DFT results

crystal & space group & case & experimental value & method & remark & result \\
\hline
monoclinic Ir2Pb5 & C2/c & - & - & HSE & - & formation energy 0.1 eV/atom \\
hexagonal Sc3CoIn & P6_3/mmc & -0.8% uniaxial strain along [1-100] & - & r²SCAN & - & lattice constant a 6.862 Å; lattice constant c 5.103 Å; density 4.898 g/cm³; mean distance to the nearest neighbour 2.604 Å; shortest distance from Co to its first shell of neighbours 2.458 Å; longest distance from Co to its first shell of neighbours 2.551 Å \\
wurtzite CdS & - & +1% uniaxial strain along [1-100], other dimensions held & unstrained CdS (hexagonal, P63mc): band gap 2.42 eV & HSE & - & theoretical band gap 2.2 eV \\
C14 TiCr2 & - & - & - & r²SCAN-L & - & theoretical band gap 0.0 eV \\
tetragonal Pb3Hg2S5 & I4/mmm & - & - & r²SCAN & doubtful: the gap is so narrow that the bands may be inverted & hole mass (harmonic mean over directions) 0.390 m_e \\
orthorhombic AgCo5Al6 & Cmmm & - & - & r²SCAN & - & magnetic moment 0.3 μB/atom \\
TiC & P-6m2 & - & - & HSE & - & density of states within about 0.2 eV of the Fermi level 0.102 states/eV per atom \\
cubic MoTlBr6 & Fm-3m & - & - & WC & - & volume 46 Å³/atom \\
tetragonal FePd4Zn & P4/mmm & +3.6% shear strain between [110] and [001] & - & mTASK & not the ground state & density of states within about 0.4 eV of the Fermi level 0.436 states/eV per atom; largest spin moment on one atom 3.618 μB \\
orthorhombic CuC6F5 & Cmcm & - & - & HSE06+D3 & - & volume 13 Å³/atom \\
chalcopyrite CuGaS2 & I-42d & - & - & HSE & - & formation energy -0.7 eV/atom \\
ZrHf4Co & P4/mmm & on the lattice of ZrTi4Co & - & HSE & - & theoretical band gap 0.0 eV \\